First-principles data

Calculations on AgAu3Pd4Pt (Imm2, no. 44) with DFT (PBEsol) yield a volume of 15.6 Å³/atom. Calculations on the (10-11) facet of As2O6Sr (P6_3/mcm, no. 193) (slab thickness = 5.9 Å) with r2SCAN meta-GGA yield a γ_surf of 0.84 J/m². Calculations on the (11-20) facet of Nb2Ta6Ti (P-3m1, no. 164) (slab thickness = 9.2 Å) with r2SCAN+D3(BJ) (remark: doubtful) yield an electronic density of states near the Fermi level (within about 0.2 eV) of 1.342 states/eV per atom. With PBEsol+SOC, we obtain for USbS (P4/nmm) a net magnetization of 0.67 Bohr magnetons per atom.